Calculated properties

Crystal; Symmetry; Case; Functional; Remark; Result
TiRuGe2O8; #44; -; PBE; -; V/N 10.3 Å^3/atom
MgZnSn4O10; #38; Ga substitutional on Sn (Ga(Sn)) (site 1 of 2), substitution level 1/12; PBE+D3(BJ); doubtful; total magnetic moment per cell 0.998 Bohr magnetons